Simulation summary

Ca2Ag7AuP4 in Pm was studied in r²SCAN, where its minimum distance from P to its nearest neighbors equals 2.454 Å and its distance from P to its farthest first-shell neighbor equals 2.710 Å.

Within r²SCAN, InGa2AlP2N2 in P2 is found to have a minimum distance from P to its nearest neighbors of 2.294 Å and a distance from P to its farthest first-shell neighbor of 2.430 Å.

In3Al2PSb4 in Cm was studied in HSE06, where its minimum distance from P to its nearest neighbors equals 2.391 Å and its distance from P to its farthest first-shell neighbor equals 2.595 Å.

Ga5AlP2Sb4 in C2 was studied in r²SCAN, where its minimum distance from P to its nearest neighbors equals 2.392 Å and its distance from P to its farthest first-shell neighbor equals 2.410 Å.

Within r²SCAN, MoPO5 in C2/c (at 8 GPa) (remark: doubtful) is found to have a minimum distance from P to its nearest neighbors of 1.514 Å.

Within r²SCAN, InAl7As7P in Cm is found to have a minimum distance from P to its nearest neighbors of 2.386 Å and a distance from P to its farthest first-shell neighbor of 2.554 Å.

In2Ga2P3As in Pm was studied in r²SCAN, where its minimum distance from P to its nearest neighbors equals 2.371 Å and its distance from P to its farthest first-shell neighbor equals 2.561 Å.

Ba4RhP in C2/m was studied in r²SCAN, where its minimum distance from P to its nearest neighbors equals 3.140 Å and its distance from P to its farthest first-shell neighbor equals 3.150 Å.

Within r²SCAN, ordered InP0.5As0.5 in Pm is found to have a minimum distance from P to its nearest neighbors of 2.555 Å and a distance from P to its farthest first-shell neighbor of 2.575 Å.